Calculated properties

With DFT-r2SCAN, we obtain for In3VO6 [R-3] a K_0 of 176 GPa.

With DFT-r2SCAN, we obtain for trigonal Ga3CuEr2 [P3m1] a K_0 of 88 GPa.

Calculations on hexagonal W4Zr9B [P6_3/mmc] with DFT (LDA) yield a K_0 of 154 GPa.

Calculations on hexagonal Pd2BiTe2 [P6_3/mmc] with r2SCAN+rVV10 yield a K_0 of 59 GPa.

With DFT-r2SCAN, we obtain for tetragonal ordered CdSe0.8S0.2 [I-4] a K_0 of 53 GPa.

Calculations on orthorhombic W2O8P [P2_12_12_1] with r2SCAN+rVV10 yield a K_0 of 72 GPa.

Calculations on monoclinic ordered Ba3.75Ca0.25OF6 [Cm] with DFT-r2SCAN yield a K_0 of 57 GPa.

With r2SCAN+rVV10, we obtain for monoclinic Nb3SeS3 [P2_1/m] a K_0 of 94 GPa.